Computed values

| formula | symmetry | case | functional | remark | result |
|---|---|---|---|---|---|
| LuScSi | I4/mmm | -3% biaxial strain in the (001) plane | CHGNet 0.3.0 (machine-learned potential) | - | E_strained − E_unstrained 13.68 meV atom⁻¹; average in-plane normal stress (+ tensile, − compressive) -3.523 GPa |
| ReNi5Al | P4/mmm | on the lattice of MnNi5Al | r²SCAN | - | bulk modulus 194 GPa |
| K2NiCl5 | I4mm | on the lattice of Rb2NiCl5 | PBEsol | - | bulk modulus 9 GPa |
| Na₆AsPS₈ | No. 6 | uniaxial strain ε = +1% along [001] | r²SCAN | - | mean atomic volume 26 Å^3/atom |
| RbBaAs | No. 189 | - | SevenNet-0 (machine-learned potential) | without LO-TO splitting | maximum zone-center phonon frequency (no LO-TO splitting) 116 cm⁻¹ |
| VSn3S2Se6 | P3m1 | - | SevenNet-0 (machine-learned potential) | doubtful: it includes the strain energy of another functional's geometry | heat of formation -0.4 eV per atom |
| CoSnO₃ | No. 148 | uniaxial strain ε = -3% along [0001] | BEEF-vdW | - | magnetic moment per atom 0.6 μB per atom |
| TiSi₃NbC₅ | No. 156 | - | MACE-MPA-0 (machine-learned potential) | - | bulk modulus 189 GPa |